{"compound": "wurtzite AlN", "space_group": "P63mc", "system": "C on N's site next to Mg on Al's site, charge -1, spin 1/2, about C3v symmetry, nucleus: Al with 4 N at 1.86 to 1.91 Å, 4.92 Å from the atom with the most spin, mean of 3 alike", "method": "DFT-HSE06", "remark": "the isotropic part lacks core polarization", "²⁷Al Fermi contact coupling A_iso [MHz]": 1.76, "²⁷Al dipolar hyperfine coupling b (A∥ = a_iso + 2b) [MHz]": 0.46}